rVV10 predicts that Ge3Bi2Te6 [P1] has a lattice constant a of 4.343 Å, a lattice constant b of 4.344 Å and a lattice constant c of 21.95 Å.

r2SCAN gives a substitutional vanadium impurity at the bismuth site in Bi2Si3O9 [P6_3/m] (1 in 4) a lattice constant a of 6.707 Å, a lattice constant c of 9.567 Å, a mean distance from the doped site to its 3 nearest neighbours of 1.885 Å and a change in volume per atom of -3.234 %.

r2SCAN predicts that Hf_Nb (3-fold site) in hexagonal perovskite Ba5Nb4O15 (1 in 4) has a lattice constant a of 5.819 Å, a lattice constant c of 11.94 Å, a mean distance from the doped site to its 3 nearest neighbours of 1.977 Å and a change in volume per atom of 1.323 %.

r2SCAN predicts that Re substituting for Ni in Ba3NiO4 [R-3c] (1 in 4) has a lattice constant a of 7.880 Å, a lattice constant c of 16.71 Å, a mean distance from the doped site to its 3 nearest neighbours of 1.825 Å and a change in volume per atom of 1.595 %.

r2SCAN predicts that In4N3P [P3m1] has a lattice constant a of 3.676 Å and a lattice constant c of 12.16 Å.

r2SCAN predicts that As substituting for Sn (next to 1 Ge and 3 Si) in SnGeSi4 [P3m1] (1 in 6) has a lattice constant a of 3.973 Å, a lattice constant c of 19.72 Å, a mean distance from the doped site to its 4 nearest neighbours of 2.449 Å and a change in volume per atom of -1.314 %.

r2SCAN predicts that Mn_Fe in FeCo3PtNi3 intermetallic [R-3m] (1 in 4) has a lattice constant a of 5.058 Å, a lattice constant c of 12.52 Å, a mean distance from the doped site to its 12 nearest neighbours of 2.567 Å and a change in volume per atom of 0.486 %.

HSE06 gives N_O (site 1 of 5) in NaBaScSi2O7 [P2_1/m] (1 in 14) a lattice constant a of 6.850 Å, a lattice constant b of 5.642 Å, a lattice constant c of 8.893 Å, a mean distance from the doped site to its 2 nearest neighbours of 1.750 Å and a change in volume per atom of 0.592 %.

r2SCAN predicts that Si substituting for Ga in defect stannite ZnGa2Se4 [I-42m] (1 in 10) has a lattice constant a of 5.499 Å, a lattice constant c of 11.21 Å, a mean distance from the doped site to its 4 nearest neighbours of 2.339 Å and a change in volume per atom of 0.661 %.

r2SCAN predicts that Ge_Si (site 1 of 3) in strontium gallium silicide Sr4GaSi3 [Pmm2] (1 in 12) has a lattice constant a of 4.159 Å, a lattice constant b of 4.787 Å, a lattice constant c of 11.51 Å, a mean distance from the doped site to its 2 nearest neighbours of 2.587 Å and a change in volume per atom of 0.238 %.

PBEsol predicts that Pb_In (site 3 of 4) in AgIn4Bi intermetallic [Pm] (25% Pb) has a lattice constant a of 6.703 Å, a lattice constant b of 3.398 Å, a lattice constant c of 6.848 Å, a mean distance from the doped site to its 12 nearest neighbours of 3.480 Å and a change in volume per atom of 2.549 %.

HSE06 predicts that Hf_Sn in strontium orthostannate (Sr2SnO4) [Cmce] (1 in 4) has a lattice constant a of 5.721 Å, a lattice constant b of 12.52 Å, a lattice constant c of 5.823 Å, a mean distance from the doped site to its 6 nearest neighbours of 2.067 Å and a change in volume per atom of 0.582 %.

HSE06 gives the manganese zirconium sulfide Mn2Zr3S8 [C2/m] a lattice constant a of 12.13 Å, a lattice constant b of 7.344 Å, a lattice constant c of 6.453 Å, a density of 3.721 g/cm³, a mean distance to the nearest neighbour of 2.505 Å and a β of the conventional cell of 96.50 °.

r2SCAN gives Mg_Ge in chalcopyrite cadmium germanium arsenide (25% Mg) a lattice constant a of 5.965 Å, a lattice constant c of 11.59 Å, a mean distance from the doped site to its 4 nearest neighbours of 2.575 Å and a change in volume per atom of 2.064 %.

r2SCAN predicts that the ytterbium ruthenium silicide YbRu2Si2 [I4/mmm] (remark: doubtful) has a lattice constant a of 4.163 Å and a lattice constant c of 9.538 Å.

r2SCAN gives Ti2Ir3Pt3 intermetallic [Pmmm] a lattice constant a of 3.877 Å, a lattice constant b of 3.925 Å and a lattice constant c of 7.668 Å.